Computed values

Na2SeO4 (space group #121)
functional: DFT (PBEsol)
remark: without LO-TO splitting
highest optical phonon frequency at Γ: 844 cm⁻¹

GaAgSi5 (space group #123)
functional: MACE-MPA-0 (machine-learned potential)
remark: without LO-TO splitting
highest optical phonon frequency at Γ: 273 cm⁻¹

PdMn2Nb3 (space group #123)
functional: DFT (PBEsol)
remark: without LO-TO splitting
highest optical phonon frequency at Γ: 282 cm⁻¹

rutile SnO2, +1.5% equibiaxial strain in (100)
functional: PET-MAD-S 1.6 (machine-learned potential)
remark: without LO-TO splitting
highest optical phonon frequency at Γ: 747 cm⁻¹
measured: unstrained SnO2 (rutile, P42/mnm): highest zone-centre phonon = 782 cm⁻¹ (single crystal, B2g)

ZrBi2ZnO6 (space group #146)
functional: DFT (r2SCAN)
remark: without LO-TO splitting
highest optical phonon frequency at Γ: 674 cm⁻¹

BTeF (space group #156)
functional: r2SCAN+D3(BJ)
remark: without LO-TO splitting
highest optical phonon frequency at Γ: 1161 cm⁻¹

TlAgSe2 (space group #166)
functional: PET-MAD-S 1.6 (machine-learned potential)
remark: without LO-TO splitting
highest optical phonon frequency at Γ: 132 cm⁻¹

Ga3CuAs2Te2 (space group #115)
functional: DFT (PBEsol)
remark: without LO-TO splitting
highest optical phonon frequency at Γ: 253 cm⁻¹

Te3SeO8 (space group #5)
functional: HSEsol
remark: without LO-TO splitting
highest optical phonon frequency at Γ: 854 cm⁻¹

RaLi2GeSe4 (space group #121)
functional: DFT (r2SCAN)
remark: without LO-TO splitting
highest optical phonon frequency at Γ: 291 cm⁻¹

LuNa3BrCl5 (space group #1)
functional: DFT (PBEsol)
remark: without LO-TO splitting
highest optical phonon frequency at Γ: 265 cm⁻¹

SrMg5P4 (space group P-3m1)
functional: PET-OMAD-S (machine-learned potential)
remark: without LO-TO splitting
highest optical phonon frequency at Γ: 343 cm⁻¹